r2SCAN+D3(BJ) run on Te2O3F2 (P-1), 2D form, 2 layers finished: electron affinity = 3.54 eV
HSEsol run on SnPbMgSe3 (P3m1), (11-20) surface plane, 8.3 Å film finished: electron affinity = 3.35 eV
PBEsol run on Zn2CdS3 (Imm2), (100) surface plane, 9.7 Å film finished: electron affinity = 3.96 eV
r2SCAN run on ZnSrOTe (P63mc), (11-20) surface plane, 8.3 Å film finished: electron affinity = 1.96 eV
PBEsol run on SrVO3 (P21/m), (010) surface, 5.9 Å film finished: electron affinity = 2.22 eV
r2SCAN+D3(BJ)-ATM+SOC run on stannite CuZn2InS4 (I-42m), (100) surface, 8.1 Å film finished: electron affinity = 3.62 eV
r2SCAN run on MgSb2F8, neutral F vacancy (site 3 of 3) in a sheet, 33-atom cell (remark: doubtful) finished: electron affinity = 3.61 eV
r2SCAN run on Au2TlRbI4 (I222), (001) surface plane, 4.3 Å film finished: electron affinity = 2.79 eV
PBEsol run on BeRb4P2 (R-3m), (11-20) surface plane, 11.5 Å film finished: electron affinity = 1.85 eV
r2SCAN run on AuScBaTe3 (P21/m), (110) surface plane, 11.5 Å film finished: electron affinity = 3.27 eV
r2SCAN run on Mo2SSeTe2, neutral Se vacancy in a sheet, 36-atom cell (remark: doubtful) finished: electron affinity = 4.43 eV
vdW-DF3-opt1 run on BaZrN2, (100) film, about 10 Å thick, with Ca for the outermost Ba finished: electron affinity = 2.11 eV
PBEsol run on Sn4SeTe3 (P2/c), (110) surface, 11.1 Å film finished: electron affinity = 3.81 eV
PBEsol run on MoWS2Se2, N replacing S (next to 2 Mo and 1 W) in a sheet, 1 in 12 (remark: doubtful) finished: electron affinity = 4.79 eV
HISS run on ScAlO3 perovskite (Pnma), (100) surface, 5.2 Å film finished: electron affinity = 2.14 eV
mBEEF run on CrInO3 (R-3), (10-11) surface plane, 8.6 Å film finished: electron affinity = 4.80 eV